crystal  symmetry  system  functional  remark  vacuum work function [eV]  lab value
(100) orthorhombic Ni₂Si surface  Pnma  outer planes as cut: Ni/Si/Si/Ni at depths of 0.0/0.2/0.6/0.8 Å, axes: 5.0 × 3.7 × 7.0 Å  rev-vdW-DF2  not checked against measurements  4.8  Ni2Si (Pnma): work function = 4.94 eV